Calculated properties

- CsCl-type RhMn, Ru_Rh, site fraction 1/16: GGA-PBEsol unit cell dimension a 2.985 angstrom, ⟨dNN⟩ (dopant site, 8-fold coordination) 2.579 angstrom, relative change in volume per atom -0.257 %
- Rh₃W (No. 194), Fe_W, site fraction 1/6: r²SCAN unit cell dimension a 5.450 angstrom, c lattice constant 4.343 angstrom, ⟨dNN⟩ (dopant site, 12-fold coordination) 2.712 angstrom, relative change in volume per atom -0.530 %